Simulation summary

| Crystal | Symmetry | Method | Shear modulus G [GPa] | Modulus of elasticity in tension [GPa] |
|---|---|---|---|---|
| Mn$_{3}$Pd$_{5}$ | Cmmm | r²SCAN | 63 | 166 |
| DyTh3Pd12 | P4/mmm | r²SCAN | 63 | 165 |
| As$_{2}$CdGeRb | P$\bar{1}$ | r2SCAN+rVV10 | 18 | 46 |
| AgCu$_{4}$Nd | F$\bar{4}$3m | r²SCAN | 37 | 100 |